We ran r²SCAN+rVV10 on an F atom (bonded to 2 Hf of the surface; one of 2 alike) of reacted XeF2 (split into Xe (on Hf) and 2 × F (on Hf)) on clean monoclinic HfO₂(001) surface (adsorbate coverage of 0.95 per nm²) (remark: the surface is metastable, as it has a lower form; other products may be lower) and found that its minimum adsorbate–substrate bond length d(F–Hf) is 2.10 Å, its longest F–Hf bond length to the surface is 2.16 Å and its Δz above the uppermost heavy atom of the adsorbate-free surface is 0.2 Å.